We ran HSE06 on a silicon monovacancy near the interface of SiO2 with the (110) face of silicon (Si side of interface 1, 8.6 Å in, site bound to 4 Si) (remark: one site in one model; this method missed its lab check) and found that its energy of the +1/0 charge transition level above the valence-band maximum of silicon is 0.08 eV, its distance of the (+1/0) trap level below EC of Si is 1.05 eV, its defect level (+1/0) above EV of a-SiO2 is 3.63 eV, its (+1/0) charge transition level below the CBM of amorphous SiO2 is 3.84 eV, its energy of the 0/-1 charge transition level above the valence-band maximum of silicon is 0.76 eV and its distance of the (0/-1) trap level below EC of Si is 0.37 eV.
We ran scalar-relativistic PBE0 on a pair of neutral Sc and Ta atoms in vacuum (lowest-lying state found, central collision (b = 0), energy in the centre-of-mass frame) (remark: not checked against measurements) and found that its minimum interatomic separation R_min in a collision at 300 eV is 0.838 Å, its minimum interatomic separation R_min in a collision at 1000 eV is 0.613 Å and its minimum interatomic separation R_min in a collision at 3000 eV is 0.4378 Å.
We ran PBEsol on Hf0.5Zr0.5O2:La (Pca2₁, 6.25% cation-site substitution, 1.56% of O sites vacant for charge balance) (single-domain (111) epitaxial film at -2% in-plane biaxial strain, single Hf15Zr15La2O63 SQS, 1 ∥ long axis, 3 ∥ polarization defined relative to the fluorite phase) (remark: not checked against measurements) and found that its piezoelectric coefficient e33 is -1.65 C/m², its piezoelectric coefficient e31 is -1.00 C/m², its piezoelectric coefficient e32 is -1.73 C/m², its piezoelectric coefficient e15 is -0.10 C/m² and its piezoelectric coefficient e24 is 0.72 C/m².
We ran r²SCAN-D4//ωB97X-D3(BJ) on the gas-phase dissociative ionization e⁻ + Ir(acac)(CO) → Ir(CO)⁺ + acac + 2 e⁻ (acac: acetylacetonato) (remark: not checked against measurements) and found that its thermochemical threshold Eth(0 K) is 12.46 eV.
When the gas-phase dissociative ionization e⁻ + InEt2(hmds) → InEt(hmds)⁺ + C2H5 + 2 e⁻ (hmds: bis(trimethylsilyl)amido) is calculated with r²SCAN-D4//ωB97X-D3(BJ) (remark: not checked against measurements), the thermochemical threshold Eth(0 K) is 7.78 eV.
We ran r²SCAN + spin-orbit coupling on W (remark: not checked against measurements) and found that its product of bulk resistivity and electron mean free path, ρ₀λ, for constant mean free path is 10.3 ×10⁻¹⁶ Ω m².
When acid hydrolysis of the Si–N bond in the silicon nitride cluster model Si(NH2)(OH)2-NH2 by H3O⁺ in aqueous solution (plus 3 explicit H2O, etchant conc. 1 M, proceeding associatively on a path other than the lowest found) is calculated with PBE0-D3(BJ)/SMD//B3LYP-D4 (remark: this method missed its lab check; ωB97M-V's Si-N barriers are far below those from measured etch rates), the activation free energy at 25 °C (largest rise from the reactants or any earlier minimum) is 32.9 kJ mol⁻¹.
When a Ga atom (neighbours O at 1.80, 1.82 and 1.84 Å; H at 1.63 Å; nearest metal Zn at 2.93 Å; 1.58 Å from the defect) at an O vacancy holding one H (charge -1; as H on metal; the missing O was bonded to 1 In and 2 Ga; nearest metals Ga at 1.6 Å, In at 2.1 Å, Ga at 2.5 Å, Zn at 3.4 Å and In at 3.5 Å) in amorphous InGaZnO4 of low density (5.53 g/cm³) is calculated with r2SCAN (remark: not checked against measurements; a learned potential made the glass; metals trap two of the electrons, and in HSE06 such forms are almost never as stable as charge +1; includes a lasting rearrangement of the glass; without the cell's charged background, about 0.2 eV higher per unit of positive charge; with the core hole its sign may differ), the Ga 1s binding energy shift in the initial-state approximation, relative to the Ga mean in the pristine film is -0.17 eV and the Ga 1s BE shift (initial state only, same atom, defective minus pristine) is -0.27 eV.
We ran r2SCAN on the v_Ga defect in CuAu-I ordered In0.5Ga0.5As (P-4m2, No. 115) (ordered alloy, lowest-energy configuration for each charge state) (remark: the spin is unsure; not checked against measurements) and found that its P_min (q = -1, EF at VBM), lowest principal value of the elastic dipole tensor Pij (P > 0 for expansion) is -7.8 eV, its intermediate principal component of the defect elastic dipole in charge state -1, Fermi energy at the valence-band maximum, positive for a defect that expands the host is -6.0 eV and its maximum eigenvalue of the elastic dipole tensor Pij for q = -1 and EF = E_VBM (positive = expansive) is -2.9 eV.
We ran transition-state theory on rev-vdW-DF2//r²SCAN+rVV10 on the reaction HfCp(NMe2)3 → Hf(NMe2)3* + C5H5* (HfCp(NMe2)3 = (cyclopentadienyl)tris(dimethylamido)hafnium) on bare copper(111) (in-plane cell area 0.88 nm², pressure of the gas 10 Pa) (remark: this method missed its lab check on sticking probabilities; a lower path may exist; crowded by its periodic images; the product can fall back, so it assumes a further step that takes 1 s; with estimated vibrations) and found that its log₁₀ of the net reaction rate per surface site (s⁻¹) at 150 °C, side reactions ignored is -9.2, its log₁₀ of the net reaction rate per surface site (s⁻¹) at 250 °C, side reactions ignored is -8.5, its log₁₀ of the net reaction rate per surface site (s⁻¹) at 350 °C, side reactions ignored is -8.2 and its log₁₀ of the net reaction rate per surface site (s⁻¹) at 450 °C, side reactions ignored is -9.0.
When the reaction N-H* + Ru(PhEt)(Et-chd) → N-Ru(Et-chd)(PhEt·H)* (Ru(PhEt)(Et-chd) = (1-ethyl-1,4-cyclohexadiene)(ethylbenzene)ruthenium) on amorphous Si3N4 with surface densities of 4.3 NH2 and 4.3 NH per nm² (in-plane cell area 1.16 nm², pressure of the gas 10 Pa) is calculated with transition-state theory on HSE06-D3(BJ)//r²SCAN+rVV10 (remark: r2SCAN+rVV10 missed its lab check on sticking probabilities; a lower path may exist; crowded by its periodic images; its edge-sharing tetrahedra may be unusually reactive; one patch of a glass that a learned potential made; the adsorbed and transition states count from slightly different forms of the surface; the product can fall back, so it assumes a further step that takes 1 s; the reference surface relaxed to a lower form; the slab has a lower form; with estimated vibrations), the log₁₀ of the net reaction rate per surface site (s⁻¹) at 150 °C, side reactions ignored is -16.9, the log₁₀ of the net reaction rate per surface site (s⁻¹) at 250 °C, side reactions ignored is -16.7, the log₁₀ of the net reaction rate per surface site (s⁻¹) at 350 °C, side reactions ignored is -16.5 and the log₁₀ of the net reaction rate per surface site (s⁻¹) at 450 °C, side reactions ignored is -16.4.
When the gas-phase dissociative ionization e⁻ + SbMe2(SMe) → SbMe(SMe) + CH3⁺ + 2 e⁻ is calculated with r²SCAN-D4//ωB97X-D3(BJ) (remark: not checked against measurements), the thermochemical threshold Eth(0 K) is 12.32 eV.